Q: What does HSE give for Ta3Ti2W3 (space group No. 71) (under 4 GPa pressure)?
A: The electronic density of states near the Fermi level (within about 0.2 eV) is 0.677 states/eV per atom.

Q: What does rSCAN give for Ba2WInO6 (space group Fm-3m)?
A: The electronic density of states near the Fermi level (within about 0.2 eV) is 0.786 states/eV per atom.